Simulation summary

Within PET-OMAD-S (machine-learned potential), Cs3Sr2PbCl9 [P-3m1] (remark: doubtful: the cell and its end members may not have kept one structure) is found to have an energy of mixing from CsPbCl3 and CsSrCl3 in the Pm-3m structure of 6.334 meV/atom.